{"formula": "ZnAlPS", "sg": "Pmn2₁", "xc": "r²SCAN+rVV10", "formation enthalpy [eV atom⁻¹]": -0.86}
{"formula": "HfMoN", "sg": "P4/nmm", "xc": "r²SCAN, quasi-harmonic to first order", "αV/3 at 300 K (r2SCAN) [ppm/°C]": 5.7, "linear thermal expansivity α averaged from 300 K to 1000 K using the r2SCAN meta-GGA [ppm/°C]": 6.5, "Grüneisen γ (300 K, r²SCAN)": 1.71, "thermal pressure coefficient αK_T at 300 K calculated with r²SCAN [MPa/K]": 4.52}
{"formula": "Ca₆Ge₂O", "sg": "P2₁/c", "case": "H interstitial defect", "xc": "r²SCAN, against HSE06's band edges", "donor ionization energy [eV]": 0.07, "depth of the defect's deepest level from the nearer band edge [eV]": 0.07, "energy of the defect's acceptor level (E_VBM = 0) [eV]": 0.77, "defect formation energy of interstitial hydrogen in the +1 charge state for EF at the top of the valence band [eV]": -0.69}
{"formula": "Cs₂KSbBr₆", "sg": "Fm-3m", "case": "(331) surface plane", "xc": "r²SCAN+rVV10", "E_surf [J/m²]": 0.24}